Simulation summary

TiV5C4 (space group C2/m), (100) surface
functional: PBEsol
E_surf: 2.54 J/m^2

Sr₅ZrTi₄O₁₅ (space group R3̄m, no. 166), (011̄8) face
functional: r2SCAN
E_surf: 1.19 J/m^2

CuIn₂PSe₂ (space group I4̄m2, no. 119), (0 0 1) face
functional: r2SCAN
E_surf: 0.25 J/m^2

Ag₇In₆ (space group R3̄m, no. 166), (0001) face
functional: r2SCAN
E_surf: 0.58 J/m^2

HgCdSeS (space group R3m, no. 160), (112̄0) face
functional: r²SCAN+rVV10
E_surf: 0.41 J/m^2

ScOsB₂ (space group Pnma, no. 62), (2 1 0) face
functional: r2SCAN
E_surf: 2.41 J/m^2

SmCu3Fe4O12 (space group Im-3), (110) surface
functional: r2SCAN
E_surf: 1.12 J/m^2

Pd₇InGe₂ (space group I4/mmm, no. 139), (0 0 1) face
functional: r2SCAN
E_surf: 1.40 J/m^2

Zr₂Au (space group I4/mmm, no. 139), (1 1 0) face
functional: r2SCAN
E_surf: 1.85 J/m^2

Ta6Nb (space group R-3), (14-50) surface
functional: r²SCAN+rVV10
E_surf: 2.82 J/m^2

Ti₃VGa₂N₂ (space group P3m1, no. 156), (101̄2) face
functional: r2SCAN
E_surf: 1.99 J/m^2

Y5Te3 (space group Pnma), (021) surface
functional: r2SCAN
E_surf: 0.71 J/m^2

AgAuGa₂Te₂Se₂ (space group C2, no. 5), (0 0 1) face
functional: r²SCAN+rVV10
E_surf: 0.35 J/m^2

Sc₂SnO₅ (space group Cmcm, no. 63), (0 2 3) face
functional: r2SCAN
E_surf: 1.15 J/m^2

D019 WIr₃, (101̄3) face
functional: r2SCAN
E_surf: 3.17 J/m^2

Mg₄Hg₁₁CoS₁₆ (space group I4̄2m, no. 121), (0 0 1) face
functional: r²SCAN+rVV10
E_surf: 0.53 J/m^2

Hf₄Al₃ (space group P6/mmm, no. 191), (0001) face
functional: r2SCAN
E_surf: 2.01 J/m^2

Pt₃Cd₂ (space group P4/m, no. 83), (1 2 1) face
functional: r2SCAN
E_surf: 1.23 J/m^2

W3B (space group Cmcm), (021) surface
functional: r2SCAN
E_surf: 3.24 J/m^2

BaSeO₃ (barium selenite) (space group P2₁/m, no. 11), (0 0 1) face
functional: r2SCAN
E_surf: 0.29 J/m^2

BaZnOSe (space group Cmcm, no. 63), (1 3 0) face
functional: r2SCAN
E_surf: 0.51 J/m^2

FeNbTe₃ (space group P2₁/m, no. 11), (1 0 0) face
functional: r²SCAN+rVV10
E_surf: 0.18 J/m^2

BaNiSi₂ (space group Pmmn, no. 59), (0 0 1) face, non-spin-polarized
functional: r2SCAN
E_surf: 0.60 J/m^2

ordered Hf₀.₅Zr₁.₅C (space group P3̄m1, no. 164), (101̄2) face
functional: r2SCAN
E_surf: 1.75 J/m^2